Calculated properties

Task: estimate the r²SCAN-L result for Sc₂Sn (space group P6₃/mmc, #194).
Answer: density of states N(E) averaged over approximately EF ± 0.2 eV 1.506 states/eV per atom

Task: estimate the MS-B86bl result for SrIrZn (space group Imma, #74).
Answer: density of states N(E) averaged over approximately EF ± 0.2 eV 0.686 states/eV per atom

Task: estimate the HSE06 hybrid DFT result for Ba₂Sn (space group I4/mmm, #139) (remark: doubtful: it relaxed to a cell whose proportions differ from the given one's by over 8%).
Answer: density of states N(E) averaged over approximately EF ± 0.2 eV 0.754 states/eV per atom and average band velocity magnitude at EF 5.165 10⁵ m/s

Q: What does PBEsol+SOC give for EuCo₂P₂ (space group I4/mmm, #139)?
A: The density of states N(E) averaged over approximately EF ± 0.2 eV is 1.190 states/eV per atom, the largest atomic spin magnetic moment is 6.349 μ_B and the largest absolute orbital contribution to an atom's magnetic moment is 0.454 μ_B.

Q: What does r²SCAN+SOC give for Cu₃PtGa₄ (space group P4/mmm, #123) (remark: doubtful)?
A: The density of states N(E) averaged over approximately EF ± 0.2 eV is 0.312 states/eV per atom.

Q: What does r2SCAN meta-GGA give for Ta2Mo3 (space group I4/mmm)?
A: The density of states N(E) averaged over approximately EF ± 0.2 eV is 0.524 states/eV per atom, the ħω_p (directional average) is 7.137 eV, the free-carrier plasma energy in the ab plane is 7.388 eV, the bare c-axis plasma frequency ωp,c is 6.609 eV, the product of resistivity and electron mean free path, averaged over directions is 7.804 10⁻¹⁶ Ω m² and the ρλ perpendicular to the c-axis is 7.274 10⁻¹⁶ Ω m².

Task: estimate the MS-B86bl result for VInO₂ (space group R3̄m, #166).
Answer: density of states N(E) averaged over approximately EF ± 0.2 eV 0.514 states/eV per atom, average band velocity magnitude at EF 2.150 10⁵ m/s, spin polarization near the Fermi level 78.92 % and largest atomic spin magnetic moment 1.711 μ_B

Task: estimate the AM05 result for TaNbCu3Al3 (space group P4mm).
Answer: density of states N(E) averaged over approximately EF ± 0.2 eV 0.509 states/eV per atom

Q: What does HSE06 hybrid DFT give for WAlO4 (space group Cmmm) (-4.5% uniaxial strain along [001], other dimensions held)?
A: The density of states N(E) averaged over approximately EF ± 0.2 eV is 0.078 states/eV per atom, the strain energy per atom is 33.55 meV per atom and the uniaxial stress σ (positive in tension) is -25.32 GPa.

Task: estimate the MS1 result for Ba₂CuZn (space group R3m, #160).
Answer: density of states N(E) averaged over approximately EF ± 0.2 eV 0.840 states/eV per atom and average band velocity magnitude at EF 3.830 10⁵ m/s

Q: What does WC give for ReRh₂ (space group Cmcm, #63) (biaxially strained by -2% in the (010) plane)?
A: The density of states N(E) averaged over approximately EF ± 0.2 eV is 0.613 states/eV per atom.

Task: estimate the optB86b-vdW result for CsO₃ (space group P2₁, #4) (using the RbO₃ cell parameters).
Answer: density of states N(E) averaged over approximately EF ± 0.2 eV 0.993 states/eV per atom